r2SCAN+rVV10 predicts that B1 Ta1 Te1 [R-3m, No. 166] has an energy of exfoliation of 28.5 meV Å⁻², an E<sub>exfol</sub>/atom of 45 meV/atom, a density of states D(E<sub>F</sub>) of the free-standing layer of 0.16 per eV per atom, a work function of the layer of 4.14 eV and a single-layer thickness (outermost atoms, center to center) of 7.05 Å.
HSE06 gives Cl on the O site in B1 Cl2 O3 Rb1 Zn2 [R32, No. 155] a (1+/1−) defect level above the top of the valence band of 4.00 eV and a (1+/1−) defect level below the bottom of the conduction band of 1.60 eV.
r2SCAN predicts that the (111) surface of ScAgInSn [Pmmm] (ending in ScAgInSn over ScAgInSn) has a specific surface energy of 0.85 J m⁻².
HSE06 predicts that a (310) slab of In4 O12 Sn3 [P1, No. 1] (InO<sub>3</sub> termination above In<sub>3</sub>Sn<sub>2</sub>O<sub>6</sub>, from the bulk band edges) has an E<sub>vac</sub> − E<sub>VBM</sub> of 7.69 eV.
r2SCAN predicts that a (201) slab of In1 Pt2 Sc2 [P4/mbm, No. 127] (Pt termination above Sc) has a specific surface energy of 1.25 J m⁻².
r2SCAN with HSE06 band edges predicts that an Al-on-Mg substitution in B2 C2 Mg1 [Cmce, No. 64] (Wyckoff position 8d at (0.15, 0, 0), chemical potential limit that minimizes the defect formation energy) has a defect formation enthalpy with the Fermi energy at midgap of 0.48 eV.
r2SCAN predicts that η-Mn<sub>3</sub>N<sub>2</sub> has a Mn–N nearest-neighbor distance of 1.93 Å.
HSE06 predicts that a (110) slab of As1 Be1 Cs1 O4 [Pna2<sub>1</sub>, No. 33] (a half-occupied layer of O termination above 2 Cs, from the bulk band edges) has an E<sub>vac</sub> − E<sub>VBM</sub> of 7.16 eV.
HSE06 predicts that a (10-10) slab of chloropyromorphite (Pb<sub>5</sub>(PO<sub>4</sub>)<sub>3</sub>Cl) (Pb termination above 2 O, from the bulk band edges) has an E<sub>vac</sub> − E<sub>VBM</sub> of 6.53 eV.
r2SCAN+rVV10 with HSE06 band edges predicts that Te on the Se site in Mg3 Se2 Te1 [Cc, No. 9] (under growth conditions most conducive to the defect, on the 4a site at (0.39, 0.25, 0.63)) has a defect formation enthalpy with the Fermi energy at midgap of -0.04 eV.
r2SCAN with HSE06 band edges predicts that a K vacancy in K1 Na2 O15 Si6 Y1 [Imma, No. 74] (remark: further charges may be stable) has a N<sub>unpaired</sub> (q = 0) of 1 and a N<sub>unpaired</sub> (q = -1) of 0.00.
r2SCAN predicts that a (001) slab of Br1 Nd3 S8 Si2 [C2/c, No. 15] (Si termination above S, from the bulk band edges) (remark: 4f levels left out) has an electron affinity of 3.30 eV.